Simulation summary

monoclinic Bi₂BaAs in C2/m by HSE06 (remark: doubtful: it includes the strain energy of another functional's geometry) => mixing enthalpy with respect to C2/m BaAs₃ and C2/m BaBi₃ 69.75 meV/atom